Crystal & Case & Method & Remark & Enthalpy of mixing from the two-dimensional end members In2TeSe and In2TeS of the same structure type [meV atom⁻¹] \\
\hline
In8Te4SeS3 & atomically thin sheet & PBE+D3(BJ) & doubtful: it includes the strain energy of another functional's geometry & -0.509 \\
In6Te3Se2S & sheet & r2SCAN meta-GGA & - & -1.451 \\